Simulation summary

r²SCAN+rVV10 run on In4BiTe2 (I41/amd) finished: real part of the dielectric constant at a wavelength of 633 nm = 0.76, imaginary dielectric function ε_2(633 nm) = 23
DFT-r2SCAN run on TmCuAl (P-62m) finished: real part of the dielectric constant at a wavelength of 633 nm = -2.0, imaginary dielectric function ε_2(633 nm) = 18
DFT-r2SCAN run on SrRhPdAs2 (I-4m2) finished: real part of the dielectric constant at a wavelength of 633 nm = -3.0, imaginary dielectric function ε_2(633 nm) = 11
DFT-r2SCAN run on Ca2LaS3 (Immm) finished: real part of the dielectric constant at a wavelength of 633 nm = 1.6, imaginary dielectric function ε_2(633 nm) = 1.8
DFT-r2SCAN run on Li8Hg3 (R-3m) finished: real part of the dielectric constant at a wavelength of 633 nm = -16, imaginary dielectric function ε_2(633 nm) = 3.4
DFT-r2SCAN run on Pd9CuBi2 (P4/mmm) finished: real part of the dielectric constant at a wavelength of 633 nm = -8.3, imaginary dielectric function ε_2(633 nm) = 30
DFT-r2SCAN run on CaIr2Al9 (P6/mmm) finished: real part of the dielectric constant at a wavelength of 633 nm = 20, imaginary dielectric function ε_2(633 nm) = 26
DFT-r2SCAN run on SrCa2Pt2 (P4/mbm) finished: real part of the dielectric constant at a wavelength of 633 nm = -0.55, imaginary dielectric function ε_2(633 nm) = 17
DFT-r2SCAN run on TaNbNiRh (P4mm) finished: real part of the dielectric constant at a wavelength of 633 nm = 3.5, imaginary dielectric function ε_2(633 nm) = 26
DFT-r2SCAN run on Sc3CuAu2Zn3 (P-62m) finished: real part of the dielectric constant at a wavelength of 633 nm = -7.4, imaginary dielectric function ε_2(633 nm) = 21
DFT-r2SCAN run on Mn2FeRh (I-4m2) finished: real part of the dielectric constant at a wavelength of 633 nm = 4.7, imaginary dielectric function ε_2(633 nm) = 25
DFT-r2SCAN run on Mo5P4 (I4/m) finished: real part of the dielectric constant at a wavelength of 633 nm = 11, imaginary dielectric function ε_2(633 nm) = 24